Calculated properties

Crystal & Symmetry & System & Theory & Result \\
\hline
Al & Fm$\bar{3}$m, #225 & substitutional Mn solute on the Al site at a coherent (111) twin boundary & DFT (r2SCAN) & d$_{min}$(Mn–X) at the site nearest the fault plane, X = any neighboring atom 2.785 Å; d$_{NN}$(Mn) far from the fault 2.779 Å; ΔV$_{rel}$ at a site remote from the fault plane -3.9 Å3 \\
Ni & Fm$\bar{3}$m, #225 & substitutional Mn on the Ni site at the 1/2⟨110⟩ edge dislocation, Burgers vector b = 1/2⟨110⟩, ξ = ⟨112⟩, glide on (111), linear defect density of 1 per 8.7 Å & RPBE & shortest interatomic distance to Mn at the core 2.45 Å; Löwdin charge on Mn at the dislocation core 0.35 e; Hirshfeld magnetic moment of Mn at the dislocation core 3.36 Bohr magnetons; separation between the most favourable binding site and the centre of the dislocation core 3.0 Å; ΔV/V (Voronoi) of its most favorable site in the clean core 6.4 % \\
Ir & Fm$\bar{3}$m, #225 & substitutional Mn on the Ir site at the 1/2⟨110⟩ edge dislocation, Burgers vector b = 1/2⟨110⟩, ξ = ⟨112⟩, glide on (111), linear defect density of 1 per 9.4 Å & DFT (PBEsol) & shortest interatomic distance to Mn at the core 2.51 Å; Löwdin charge on Mn at the dislocation core 0.39 e; Hirshfeld magnetic moment of Mn at the dislocation core 2.27 Bohr magnetons; separation between the most favourable binding site and the centre of the dislocation core 1.5 Å; ΔV/V (Voronoi) of its most favorable site in the clean core -1.8 % \\
Fe & Im$\bar{3}$m, #229 & substitutional Mn on the Fe site at the 1/2⟨111⟩ edge dislocation, Burgers vector b = 1/2⟨111⟩, ξ = ⟨112⟩, glide on (110), linear defect density of 1 per 7.0 Å & RPBE & shortest interatomic distance to Mn at the core 2.48 Å; Löwdin charge on Mn at the dislocation core 0.44 e; separation between the most favourable binding site and the centre of the dislocation core 1.5 Å; ΔV/V (Voronoi) of its most favorable site in the clean core 16.6 % \\